Computed values

With HISS, we obtain for a (10-11)-oriented Pt2PdIn4 surface (R-3m) (film thickness 3.6 Å) a theoretical band gap of 0.00 eV.
Calculations on BaMgPt2Al (I-4m2) with r2SCAN meta-GGA yield a theoretical band gap of 0.00 eV.
With HSE06 hybrid DFT, we obtain for a (11-20)-oriented Th2N2S surface (P-3m1) (film thickness 8.0 Å) a theoretical band gap of 2.51 eV.
With vdW-DF3-opt2, we obtain for La3IrNi2Zn3 (P-62m) a theoretical band gap of 0.00 eV.
With optB88-vdW, we obtain for a (110)-oriented ScHfZnIn surface (P4mm) (film thickness 6.7 Å) a theoretical band gap of 0.00 eV.
Calculations on a sheet of In2Ga2S3Se (Cm) (N = 2 layers) with HSE06+D3 yield a theoretical band gap of 2.41 eV.
Calculations on the (010) surface of MgHgS2 (Pna21) (12.2 Å film) with HSE06 hybrid DFT yield a theoretical band gap of 2.75 eV.
With r2SCAN meta-GGA, we obtain for CaY8 (I4/mmm) a theoretical band gap of 0.00 eV.
With vdW-DF-cx, we obtain for RhPt3 (R-3m) a theoretical band gap of 0.00 eV.
Calculations on a sheet of CuB2C8N8 (C2/m) (N = 2 layers) with r²SCAN+D3(BJ)-ATM yield a theoretical band gap of 1.65 eV.
Calculations on the (100) surface of SrNi2Si (Pmmn) (7.9 Å film) with HSE06 hybrid DFT yield a theoretical band gap of 0.00 eV.
With optB86b-vdW, we obtain for a (11-20)-oriented Pd2AsTe surface (P-6m2) (film thickness 4.0 Å) a theoretical band gap of 0.00 eV.
Calculations on a (0001)-oriented La8Ir3 surface (R-3) (film thickness 8.1 Å) with DFT (PBEsol) yield a theoretical band gap of 0.00 eV.
With r2SCAN meta-GGA, we obtain for a (010)-oriented La4N2SSe2 surface (C2/m) (film thickness 4.0 Å) a theoretical band gap of 1.85 eV.
Calculations on brookite TiO2 (Pbca) with r2SCAN meta-GGA yield a theoretical band gap of 2.73 eV. Experimentally, it has a band gap of 3.2 eV (brookite).
Calculations on the (10-10) surface of MgLaRu (P-62m) (12.5 Å film) with HSE06 hybrid DFT yield a theoretical band gap of 0.00 eV.
Calculations on ScHfZn2 (P4/mmm) with DFT (PBEsol) yield a theoretical band gap of 0.00 eV.
With HSE06 hybrid DFT, we obtain for Sc4Ag2ZnCd (C2/m) a theoretical band gap of 0.00 eV.
With HSE06 hybrid DFT, we obtain for Te3SeO8 (C2) a theoretical band gap of 4.05 eV.
Calculations on Pt2CuIn (P4/mmm) with r2SCAN meta-GGA yield a theoretical band gap of 0.00 eV.
With r²SCAN+D3(BJ)-ATM, we obtain for Rb2VCl3F (Immm) (remark: not the ground state) a theoretical band gap of 1.32 eV.
Calculations on a (100)-oriented LaRuNAs surface (P4/nmm) (film thickness 8.1 Å) with r²SCAN+SOC yield a theoretical band gap of 0.00 eV.
With HISS+SOC, we obtain for a (110)-oriented Zr4AgZn surface (P4/mmm) (film thickness 9.2 Å) a theoretical band gap of 0.00 eV.
Calculations on a (110)-oriented Nb4VIr5 surface (P4/mmm) (film thickness 4.0 Å) with HSE06 hybrid DFT yield a theoretical band gap of 0.00 eV.
Calculations on AgIn8 (I4/mmm) with HSE06 hybrid DFT yield a theoretical band gap of 0.00 eV.
With r2SCAN meta-GGA, we obtain for a (11-20)-oriented HfNbWC3 surface (P3m1) (film thickness 4.7 Å) a theoretical band gap of 0.00 eV.
Calculations on a (010)-oriented MoPt2SiGe2 surface (Pmc21) (film thickness 9.3 Å) with HISS yield a theoretical band gap of 0.00 eV.
With r2SCAN meta-GGA, we obtain for a (100)-oriented Cd4HgS4Te surface (Imm2) (film thickness 6.4 Å) a theoretical band gap of 1.19 eV.
Calculations on a (100)-oriented Ti2Pd2In surface (P4/mbm) (film thickness 14.7 Å) with HISS yield a theoretical band gap of 0.00 eV.
Calculations on MgScZrIr (F-43m) with vdW-DF2 yield a theoretical band gap of 0.00 eV.
Calculations on a (11-20)-oriented Sc4IrCoNi2 surface (R-3m) (film thickness 4.4 Å) with r2SCAN meta-GGA yield a theoretical band gap of 0.00 eV.
With DD-r²SCANH, we obtain for Lu2VBiO8 (I-4) a theoretical band gap of 4.14 eV.